According to r²SCAN+rVV10, clean MgO(100) with adsorbed Si2H6 (molecular adsorption, coverage 0.71 nm⁻²) has a shortest H-Mg bond length between adsorbate and surface of 2.42 Å, a largest change in Si-Si bond length on adsorption of -0.003 Å and a largest Δd(Si-H) on adsorption of 0.003 Å.